First-principles data

B1 Co5 Ge2(211) surface in I4/mcm was studied in r2SCAN meta-GGA, where its surface energy equals 1.64 J/m2.
Within r2SCAN meta-GGA, NaSiB3 in Pnma is found to have a volume of 11.9 Å³/atom.
The (110) surface of Sr2TiTaO6 in Fm-3m was studied in r2SCAN meta-GGA, where its surface energy equals 1.48 J/m2.
BiGe3O8 in Immm was studied in r2SCAN meta-GGA, where its root-mean-square Fermi velocity equals 3.76 10⁵ m/s, its plasma frequency along a equals 3.59 eV, its plasma frequency along b equals 1.09 eV and its plasma frequency along c equals 2.10 eV.
MoIrPt in Imm2 was studied in r2SCAN meta-GGA, where its density equals 17.99 g/cm³, its cohesive energy equals 6.45 eV/atom and its states at Fermi level equals 0.606 per eV per atom.
Within DFT (PBEsol), Hf1 O4 Sn1 in Cmmm is found to have a formation energy of -2.61 eV/atom.
Within r2SCAN meta-GGA, As3 Ga1 Sn1 Zn1(111) surface in C222$_1$ (remark: may be polar) is found to have a surface energy of 0.77 J/m2.
Within r2SCAN meta-GGA, N2 S2 Ti3 in R-3m is found to have a largest atomic moment of 0.66 μB, a magnetisation of 0.00 T, a size of the spin polarisation at Fermi level of 0.00 % and a lead of parallel spins over the best other order of -23 meV per magnetic atom.